With MACE-MPA-0 (machine-learned potential), we obtain for SrCdZn2In in Imm2 an incompressibility of 38 GPa.
With DFT-HSE06, we obtain for Au₂RbK₂CsP₂ in Pm, No. 6 (+2% (001) biaxial strain, out-of-plane dimension fixed) (remark: without LO-TO splitting) a highest phonon wavenumber at q = 0 (without LO–TO splitting) of 295 1/cm.
Calculations on GaIr₂Mg in P4/mmm, No. 123 with DFT-PBEsol yield a D(E) averaged from about 0.2 eV below to about 0.2 eV above E_F of 0.297 states/eV per atom and an average band velocity magnitude at E_F of 8.222 10⁵ m/s.
With DFT-HSE06, we obtain for chalcopyrite GaCuS₂ in I-42d, No. 122 (under uniaxial strain of -3% in the [110] direction, other dimensions fixed) a lowest zone-center optical phonon frequency (negative if imaginary) of 79.01 1/cm.
With optB88-vdW, we obtain for Sn₄SSe₂Te in C2/m, No. 12 (remark: without LO-TO splitting) a highest phonon wavenumber at q = 0 (without LO–TO splitting) of 156 1/cm.
With PBEsol+DMFT, we obtain for Ir₄Nb in I4/m, No. 87 a maximum PM-phase persistent d-shell moment of 0.058 μB, a maximum equal-time d-shell moment of 1.693 μB and a quasiparticle mass renormalisation of 1.017.
With MGGAC, we obtain for CoIrRuNb in Pmmm, No. 47 a D(E) averaged from about 0.2 eV below to about 0.2 eV above E_F of 0.716 states/eV per atom and an average band velocity magnitude at E_F of 4.445 10⁵ m/s.
Calculations on NiV in P2₁/m, No. 11 (under uniaxial strain of -0.8% in the [010] direction) with HSE12s (remark: without LO-TO splitting) yield a highest phonon wavenumber at q = 0 (without LO–TO splitting) of 311 1/cm.